DFT results

the Zr2CO(110) surface in P4/mmm (d_slab = 4.6 Å) was studied in GGA-PBE (remark: doubtful: it includes the strain energy of another functional's geometry), where its specific surface energy equals 1.29 J m-2. C incorporated on the N sublattice (site 3 of 4) in Ga4ScYN6 in Cm (5.56% C doping) was studied in GGA-PBE, where its maximum site-projected spin moment equals 0.294 μB. Within WC, the zincblende boron phosphide(110) surface (d_slab = 6.4 Å) (remark: doubtful: it includes the strain energy of another functional's geometry) is found to have a specific surface energy of 2.17 J m-2. A free-standing 2D crystal of boron nitride in P-6m2 (4 layers thick) was studied in revPBE (remark: doubtful), where its electron affinity χ equals 1.35 eV. Experimentally, BN (cubic, F-43m) has an electron affinity of -0.3 eV. Within GGA-PBEsol, the face-centered cubic hafnium(110) surface (d_slab = 18.7 Å) is found to have a work function Φ of 3.40 eV. As measured, Hf (hcp, P63/mmc) has a work function of 3.9 eV (photoemission). the niobium diphosphide(100) surface in C2/m (d_slab = 11.6 Å) was studied in r²SCAN, where its average nearest-neighbor distance equals 2.407 angstrom, its vertical distance between the film's topmost and bottommost nuclei equals 10.02 angstrom and its minimum interatomic distance equals 2.166 angstrom. GaYO3 in R32 was studied in MACE-MPA-0 (machine-learned potential), where its ΔE_f equals -2.72 eV/atom. Within PBE+D3(BJ), a free-standing 2D crystal of SnMo3Te8 in Pm (2 layers thick) is found to have a D(E) averaged from about 0.2 eV below to about 0.2 eV above E_F of 0.472 states/eV per atom.